Simulation summary

Crystal, Symmetry, Functional, Result
orthorhombic K2LiHgCl5, "Cmc2_1, No. 36", r2SCAN+rVV10, formation energy -1.78 eV per atom
monoclinic Rb2KTlCl4, "P2/m, No. 10", r2SCAN+SOC, valence spin splitting 0.00 meV; valence spin splitting coefficient α 0.00 eV Å; conduction spin splitting 0.00 meV; conduction spin splitting coefficient α 0.00 eV Å